Calculations on the nitrogen–bismuth complex (N_i–Bi_Si) in c-Si (net spin 0 μB at charge +2 and 1 μB at charge +1) with HSE06 (remark: such values missed their lab check) yield a relaxation energy in charge state +2, from the equilibrium geometry of charge state +1 of 0.18 eV, an electron–phonon coupling strength (Huang–Rhys factor) in charge state +2, from the geometry of charge state +1 of 9.3, an effective phonon energy ħΩ in charge state +2, along the +2/+1 configuration coordinate of 20 meV, a relaxation energy in charge state +1, from the equilibrium geometry of charge state +2 of 0.12 eV, an electron–phonon coupling strength (Huang–Rhys factor) in charge state +1, from the geometry of charge state +2 of 6.1 and an effective phonon energy ħΩ in charge state +1, along the +2/+1 configuration coordinate of 20 meV.
Calculations on the band of the umbrella of CH3 bonded to N (2 modes per cell) at the reacting site after the step O-HfCl3* + Me2NNH2 → O-HfCl2(NHNMe2)* + HCl (earlier: HfCl4 binds at O-H and loses Cl as HCl) on α-cristobalite SiO2(101) surface with 4.9 single silanol groups per nm² (1.6 nm² cell) with PBEsol (remark: not checked against measurements; the product may have lower forms) yield an infrared intensity per cell for polarization perpendicular to the surface of 2.9 km/mol.
Calculations on a C₃≡Si• centre near the nitrided SiO2/4H-SiC interfaces on the polar faces (0.7 Å into the 4H-SiC from interface 1, the Si face, (0001), of 4H-SiC against nitrided SiO2, total charge +1, reaction: Si-H → bare Si + H on a nearby anion) with HISS + transition-state theory with a kT/h prefactor (remark: one path at one site in one model; the same calculation in HSE06 missed its lab check) yield a log10 kr (s⁻¹, ZPE-corrected, T = 125 °C) of 0.5 and a log10 kr (s⁻¹, ZPE-corrected, T = 400 °C) of 5.8.
With PBEsol, we obtain for the band of the Ti-F stretch of F bonded to Ti (one mode per cell) on fluorinated rutile TiO2(110), with 5.2 terminal F and 5.2 bridging F per nm² (1.1 nm² cell) (remark: not checked against measurements; one of several forms of this termination; rough, from few k-points) an in-plane infrared intensity Ix + Iy per cell of 19 km/mol.
Calculations on the indium–aluminum complex (In_Hf–Al_Hf) in monoclinic HfO2 in P21/c (charge -1, spin 1/2, about C1 symmetry, nucleus: Hf with 7 O at 2.03 to 2.29 Å, 2.13 Å from the atom with the most spin) with DD-PBE0 on HSE06 geometries (remark: this charge is never the stable one) yield a N↑ − N↓ in the atom's Voronoi cell of -0.015 electrons.
Calculations on a single Ru adatom at a close-packed step of Nb(110) with transition-state theory on r2SCAN+rVV10 with PBEsol's prefactor (remark: this method missed its lab check on barriers; the adatom is metastable, as it's lower once it enters or rearranges the surface; the program warned about an electronic state; the slab's magnetism may be an artefact) yield a rate constant k(25 °C) per path for terrace hops of 43000 s⁻¹, a rate constant k(100 °C) per path for terrace hops of 1.4e+06 s⁻¹, a rate constant k(250 °C) per path for terrace hops of 7.6e+07 s⁻¹ and a rate constant k(400 °C) per path for terrace hops of 6.9e+08 s⁻¹.
Calculations on HF2⁻-induced rupture of the Si–O linkage of Si(OH)F2-OH in aqueous medium (3 further explicit waters, etchant at 1 mol/L, associative path) with ωB97M-V/C-PCM//B3LYP-D4 (remark: this method missed its lab check) yield a ΔG of the reactant complex vs. separated reactants (25 °C) of -1.6 kJ/mol, a free energy of intermediate 1 (adduct) at 25 °C with respect to the separated reactants of -7.7 kJ/mol, a relative Gibbs energy of TS2 (2 H transfers, 25 °C, separated reactants = 0) of 20.0 kJ/mol and a ΔG(separated reactants → adduct IM3) at 25 °C of 11.1 kJ/mol.
With r2SCAN+rVV10, we obtain for the reaction La-O + H2 → La-H + H-O of one molecule with one La-O bond in LaAlO3 in non-crystalline form (at one 2.5 Å bond picked as typical, with the attacked La bonded to 8 O, and the leaving O to 1 Al and 3 La at angles of 92°, 98° and 104° to the bond, with the molecule beside it, before it reacts) (remark: a learned potential made the glass; other bonds change too) a Bader charge on the attacked La atom of 2.13 e, a Bader charge of the leaving oxygen of -1.52 e, a q_Bader(attacking H of the molecule) of -0.02 e and a transferred-H Bader charge of -0.01 e.
Calculations on the polar Pca2₁ phase of ZrO2 with 3.12 cat.% Ba and 6.25 cat.% Nb (stress-free, one quasi-random Zr29Nb2BaO64 cell, lowest unconstrained path found for polarization reversal in 32 formula units) with PBEsol (remark: not checked against measurements) yield a transition-state energy for polarization switching, relative to the initial polar state of 29.2 meV per formula unit.
With DD-PBE0 on HSE06 geometries, we obtain for Al on Zr's site next to Cl on O's site in monoclinic ZrO2 in P21/c (charge -1, spin 1/2, on the O site with 3 Zr at a mean 2.09 Å, about C1 symmetry, nucleus: Zr with 7 O at 2.05 to 2.31 Å, 5.65 Å from the atom with the most spin) (remark: hardly checked against measurements for such a metal; much of the isotropic part may be the PAW potential's error; the isotropic part is numerically unsure by about 3 MHz; the orbital term is left out, and may be large; the isotropic part lacks core polarization) a ⁹¹Zr Fermi contact term A_iso of -6.53 MHz.
Calculations on As on O's site in α-Al2O3 in R-3c (net spin 1 μB at charge 0 and 0 μB at charge -1) with DD-r2SCAN (remark: such values missed their lab check) yield a relaxation energy in charge state 0, from the equilibrium geometry of charge state -1 of 1.21 eV, an electron–phonon coupling strength (Huang–Rhys factor) in charge state 0, from the geometry of charge state -1 of 17, an effective phonon energy ħΩ in charge state 0, along the 0/-1 configuration coordinate of 62 meV, a relaxation energy in charge state -1, from the equilibrium geometry of charge state 0 of 1.23 eV, an electron–phonon coupling strength (Huang–Rhys factor) in charge state -1, from the geometry of charge state 0 of 17 and an effective phonon energy ħΩ in charge state -1, along the 0/-1 configuration coordinate of 64 meV.
Calculations on an H atom (of a hydroxyl; nearest O at 0.990 and 1.67 Å; its O has Ga at 1.89 Å (which has 5 O), In at 2.10 Å (6 O), Zn at 2.27 Å (5 O)) at interstitial H (charge +1; as a hydroxyl; nearest metals Ga at 2.4 Å, Ga at 2.5 Å, Ga at 2.6 Å, In at 2.8 Å and Zn at 2.8 Å) in amorphous In-Ga-Zn oxide (In:Ga:Zn = 2:3:1) with r2SCAN (remark: such values missed their lab check, which had only other elements; a learned potential made the glass) yield a ²H NMR quadrupolar coupling parameter C_Q of 0.210 MHz and an asymmetry ηQ of the quadrupole coupling tensor of 0.04.
Calculations on the reaction MoO2Br2* → MoO2Br* + Br* on Mo(110) precovered with 10.7 CO per nm² (1.12 nm² cell) with harmonic transition-state theory on optB88-vdW//rev-vdW-DF2 (remark: the same calculation in rev-vdW-DF2 missed its lab check on clean surfaces' barriers; the saddle has no imaginary mode on a rigid slab; any barrier to entering the layer is left out; may be too fast, as any rise to the separated fragments isn't counted) yield a log10 of the reactive uptake coefficient at 300 °C, excluding site blocking by the layer of -2.6.
With HSE06 on r2SCAN geometries, we obtain for a Zn atom (bonded to 4 O at 1.94 to 1.99 Å) (the higher in coupling of 2 such) in a-In–Ga–Zn–O with cation ratio In:Ga:Zn = 5:1:6 (defect-free, quenched sample 7) (remark: such values missed their lab check; a learned potential made the glass) a ⁶⁷Zn NMR quadrupolar coupling parameter C_Q of 20.7 MHz.
Calculations on the reaction Ir(MeCp)(cod)* → Ir(MeCp)* + cod* on Ir(211) (cod: 1,5-cyclooctadiene) with harmonic transition-state theory on RPBE//rev-vdW-DF2 (remark: an adsorbate's ring lies on the surface, and has nearly left its metal; DFT didn't follow the whole path; an earlier saddle may be higher) yield a log10 of the forward rate constant in s⁻¹ at 200 °C of 4.9, a log10 of the forward rate constant in s⁻¹ at 300 °C of 6.4 and a log10 of the forward rate constant in s⁻¹ at 400 °C of 7.5.
With r2SCAN+rVV10, we obtain for a short-circuited metal-insulator-metal stack (metal: Mo(110), insulator: wurtzite Al0.67Sc0.33N(0001)) (8 cation planes thick, ordered alloy with zigzag chains of the rarer cation, bcc Mo strained to fit the film, abrupt single-domain model, with 1/3 N removed and 1/3 O added for each outermost cation at its top interface, polarized toward the top interface) (remark: not checked against measurements) a P⊥(mid-film)/P⊥(bulk) of 100 %.